{"compound": "IrY3O", "space_group": "R-3c, No. 167", "method": "r²SCAN", "density [g/cm³]": 7.823, "mean distance to the nearest neighbour [Å]": 2.463, "lattice constant a [Å]": 6.603, "lattice constant c [Å]": 16.02, "mean distance from the Y site to its 2 nearest neighbours [Å]": 2.403}